Calculated properties

Crystal & Symmetry & Case & Method & Remark & Result \\
\hline
hexagonal La2O3 & P-3m1 & N on O's site, charge 0, spin 1/2, on the O site with 6 La at a mean 2.73 Å, about D3d symmetry, nucleus: O with 4 La at 2.35 to 2.44 Å, 5.05 Å from the atom with the most spin, mean of 6 alike & HSE06 & - & smallest-magnitude principal value of the ¹⁷O hyperfine tensor -0.62 MHz; ¹⁷O A-tensor eigenvalue of intermediate magnitude -0.62 MHz; principal component of A(¹⁷O) with the largest absolute value -3.14 MHz; core-polarization contribution to the ¹⁷O isotropic hyperfine coupling constant 0.65 MHz \\
gas-phase dissociative ionization e⁻ + SiH3CH2SiH2Me → SiH2Me + CH2SiH3⁺ (rearranged) + 2 e⁻ & - & parent molecule: 1,3-disilabutane & r2SCAN-D4//ωB97X-D3(BJ) & not checked against measurements & thermochemical threshold at 0 K 10.63 eV \\
amorphous-phase InGaZnO$_{4}$ & - & O atom (bonded to 1 In, 1 Ga and 2 Zn; to 1 In, 2 Ga and 1 Zn without the defect; 3.53 Å from the defect) at interstitial H (charge -1; as a hydroxyl; nearest metals Zn at 2.4 Å, Ga at 2.5 Å, Ga at 2.5 Å, In at 2.7 Å and Zn at 3.2 Å) & r2SCAN & such values missed their lab check; a learned potential made the glass; metals trap two of the electrons, and in HSE06 such forms are almost never as stable as charge +1; includes a lasting rearrangement of the glass & oxygen-17 quadrupolar coupling C_Q 4.07 MHz; EFG asymmetry parameter η 0.40 \\
CH$_{3}$CHC(CH)CHCHCH surface species on a CoSi$_{2}$(111) slab with silicon termination & - & - & rev-vdW-DF2 & this method missed its lab check & formation energy relative to CH$_{4}$(g) and H$_{2}$(g) 6.75 eV \\
SiI$_{4}$ on an initially clean (010) face of NiSi, orthorhombic Pnma cell, shortest axis b & - & coverage 0.89 per nm², intact & r2SCAN+rVV10 & not checked against measurements; partly dissociated, with a bond stretched by over 18%; the thin slab distorts; the surface is metastable, as it has a lower form; at best metastable, as a reacted form is lower in r2SCAN+rVV10 & E$_{ads}$ (negative for stable adsorption) -2.81 eV \\
zinc-blende aluminum phosphide & - & substitutional B impurity at the P site (B$_\text{P}$), charge -2, no free-carrier scattering, 1e20 defects/cm³ & r2SCAN + T-matrix and Boltzmann transport & this method missed its lab check on dopants that give free carriers; the defect's scattering is probably a little low & κ$_{ph}$ at T = 200 K 132 W/(m·K); κ$_{ph}$ at T = 400 K 59.9 W/(m·K); κ$_{ph}$ at T = 600 K 38.5 W/(m·K) \\
bare, unpassivated (100) TiN & - & surface Ti atom (bonded to 5 N, and to Cl of the adsorbate; 0.1 Å above the adsorbate-free surface's top heavy atom) beside the adsorbed product of the step HfCl4 → HfCl3* + Cl*, coverage 0.86 per nm² & r2SCAN+rVV10 & the program warned about the relaxation's electronic state; the product may have lower forms & Ti-N bond length (min) 2.06 Å; longest Ti-N bond distance 2.20 Å; interatomic distance of the Ti-Cl bond (substrate to adsorbate) 2.35 Å \\
amorphous In-Ga-O with In:Ga = 2:1 & - & Ga atom (bonded to 4 O; 2.28 Å from the defect) at interstitial H (charge -1; as H on metal; nearest metals In at 1.8 Å, In at 2.2 Å, Ga at 2.3 Å, In at 2.6 Å and Ga at 3.5 Å) & r2SCAN & such values missed their lab check; a learned potential made the glass; usually not the lowest form at this charge & gallium-71 quadrupolar coupling C_Q 33.8 MHz; EFG asymmetry parameter η 0.40 \\
freestanding (110)-oriented monoclinic Hf$_{0.5}$Zr$_{0.5}$O$_{2}$ (P21/c) thin film with a thickness of 8 cation layers & - & Hf and Zr in alternate planes, with 5 H2O taken up on each face per 38 Å² cell & one-shot HSE06 on r2SCAN+rVV10 orbitals and geometries & not checked against measurements; some molecules are loosely bound and turn easily; sensitive to the arrangement of H; the k-mesh can miss a band edge & E$_{vac}$ − E$_{CBM}$(bulk) at the surface with the higher vacuum level 2.07 eV; bulk-based EA of the surface with the lower E$_{vac}$ 1.83 eV \\
a-Al$_{2}$O$_{3}$ with OH coverage of 7.2 nm⁻² & - & surface O atom (bonded to Al, and to C of the adsorbate; accepting an H bond from O; 0.7 Å below the adsorbate-free surface's top heavy atom) beside reacted MeCHO (bonded to the surface, from which H2O came loose), coverage 0.90 per nm² & r2SCAN+rVV10 & one small patch, and a learned potential made the glass; the surface is metastable, as it has a lower form; other products may be lower & O-Al bond distance 1.82 Å; interatomic distance of the O-C bond (substrate to adsorbate) 1.38 Å; accepted H-bond length (H···acceptor, O donor) 1.66 Å \\
wurtzite-type GaN with indium substituted on 41.7% of the cation sites & - & stress-free, one quasi-random Ga28In20N48 cell & r2SCAN & not checked against measurements & c-axis longitudinal speed of sound under open-circuit conditions 6.97 km s⁻¹ \\
*NH$_{3}$ + *F → *NH$_{2}$ + *HF over Mo/N-terminated β-phase Mo$_{2}$N(001) & - & - & harmonic transition-state theory on r2SCAN+rVV10//rev-vdW-DF2 & the same calculation in rev-vdW-DF2 missed its lab check on barriers; the program warned about an electronic state; a lower minimum lies just before the saddle & common logarithm of the rate constant of the forward reaction in s⁻¹ per site, at 200 °C and unit coverages -1.1; common logarithm of the rate constant of the forward reaction in s⁻¹ per site, at 300 °C and unit coverages 1.2; common logarithm of the rate constant of the forward reaction in s⁻¹ per site, at 400 °C and unit coverages 2.8 \\